CsOH·3H2O (P21/c)
functional: r2SCAN + SOC
r2SCAN+SOC band gap: 5.44 eV

orthorhombic V3AlB4 (Pmmm)
functional: r²SCAN
volume: 9.2 Å³/atom

YRhPtIn (F-43m)
functional: r²SCAN
formation energy from the elements: -0.86 eV/atom

tetragonal Mg2Pd9Zn (P4/mmm)
functional: r²SCAN
elastic stiffness constant C11: 177 GPa
elastic stiffness constant C12: 137 GPa
elastic stiffness constant C13: 138 GPa
elastic stiffness constant C33: 179 GPa
elastic stiffness constant C44: 63.3 GPa
elastic stiffness constant C66: 62.7 GPa

ThCo (Cmcm)
functional: r²SCAN
Vzz at the Th nucleus: -22.6 ×10²¹ V/m²
ηQ(Th): 0.02
abs(CQ) for Th: 1701 MHz
position of the highest-frequency peak in the thorium NQR spectrum: 510 MHz
Vzz at the Co nucleus: -4.36 ×10²¹ V/m²
ηQ(Co): 0.57

tetragonal LaB4 (P4/mbm)
functional: r²SCAN
smallest boron–boron separation d_min: 1.73 Å
La–B nearest-neighbor distance: 2.81 Å

orthorhombic Ca2AgGeSi2 (Fmmm)
functional: r²SCAN
real part of the dielectric function at 633 nm: 16
imaginary part of the dielectric function at 633 nm: 12

tetragonal ordered SrIr2Sn0.5Ge1.5 (P-4m2)
functional: r²SCAN
remark: metallic, and in good metals electrons carry most of the heat
bulk/shear modulus ratio: 2.81
longitudinal sound velocity vL: 4.23 km s⁻¹
S-wave velocity VS: 2.08 km s⁻¹
average speed of sound: 2.33 km s⁻¹
T_Debye: 258 K
minimum phonon thermal conductivity: 0.64 W/m·K

Sn3SeS3 (Cmcm)
functional: r2SCAN+rVV10
tin 5s occupation number per atom: 1.7
occupied Sn 5s band center relative to the Fermi level: -6.35 eV
tin 5p occupation number per atom: 1.8
selenium 4p occupation number per atom: 4.5
occupied Se 4p band center relative to the Fermi level: -2.48 eV
sulfur 3p occupation number per atom: 4.6

rhombohedral Ba2AgAu6Ga (R-3m)
functional: r²SCAN
450 nm reflectance: 52 %
550 nm reflectance: 59 %
633 nm reflectance: 53 %
650 nm reflectance: 53 %

orthorhombic SmPdGa (Pnma)
functional: r²SCAN
Vzz at the Pd nucleus: 11.8 ×10²¹ V/m²
ηQ(Pd): 0.18
abs(CQ) for Pd: 188 MHz
position of the highest-frequency peak in the palladium NQR spectrum: 56.0 MHz
Vzz at the Ga nucleus: 5.84 ×10²¹ V/m²
ηQ(Ga): 0.25

cubic Fr2BiInI6 (Fm-3m)
functional: r2SCAN+rVV10
average Bader volume of Fr: 51.0 Å^3
average Bader volume of Bi: 24.8 Å^3
average Bader volume of In: 24.8 Å^3
average Bader volume of I: 53.9 Å^3